First-principles data

orthorhombic W3Pd2GeSi3 (Fmm2, orthorhombic) | PBE | mean separation ⟨d⟩ between palladium and its 10 closest neighbors 2.756 Å
orthorhombic Na4PdAu3Pb4 (C222, orthorhombic) | PBEsol | mean separation ⟨d⟩ between palladium and its 10 closest neighbors 2.939 Å